We ran r2SCAN meta-GGA on YGaSn2 in P4/mmm and found that its yttrium electric field gradient (V_zz) is 0.49 ×10²¹ V/m², its EFG asymmetry parameter η at the Y site is 0.00, its gallium electric field gradient (V_zz) is 6.62 ×10²¹ V/m², its EFG asymmetry parameter η at the Ga site is 0.00, its abs(C_Q) for Ga is 27.4 MHz and its highest Ga NQR frequency is 13.7 MHz.